Simulation summary

compound  space group  method  result
BaY(BO3)2  R-3  DFT (r2SCAN)  ε$_{2}$ at 3 eV excluding the intraband (Drude) term 0.00; ε$_{2}$ at 5 eV excluding the intraband (Drude) term 0.10
Lu$_{5}$Re$_{2}$C$_{7}$  Cmmm  DFT (r2SCAN)  ρ × λ (worst axis) 126 ×10⁻¹⁶ Ω m²
HfMnFe  Imma  DFT (r2SCAN)  Hf 5d orbital occupancy per atom 3.2; centroid of the occupied Hf 5d PDOS (E$_{F}$ = 0) -1.99 eV; Mn 3d orbital occupancy per atom 5.8; centroid of the occupied Mn 3d PDOS (E$_{F}$ = 0) -1.80 eV; Fe 3d orbital occupancy per atom 6.8; centroid of the occupied Fe 3d PDOS (E$_{F}$ = 0) -1.93 eV
IrVTe$_{4}$  Cm  r2SCAN+rVV10  stiffness coefficient c$_{11}$ 49.8 GPa; stiffness coefficient c$_{12}$ 30.9 GPa; stiffness coefficient c$_{13}$ 22.9 GPa; stiffness coefficient c$_{22}$ 112 GPa; stiffness coefficient c$_{23}$ 25.3 GPa; stiffness coefficient c$_{33}$ 102 GPa